DFT results

- C4H12CuN10O8 [P21/c]: r2SCAN+rVV10 nearest neighbours (N–H) 1.01 Å, nearest neighbours (O–N) 1.24 Å, nearest neighbours (C–N) 1.30 Å, nearest neighbours (Cu–N) 1.99 Å
- Al5 Ir1 La1 Rh1 [Imm2]: r2SCAN meta-GGA nearest neighbours (Rh–Al) 2.35 Å, nearest neighbours (Ir–Al) 2.38 Å, nearest neighbours (La–Ir) 3.29 Å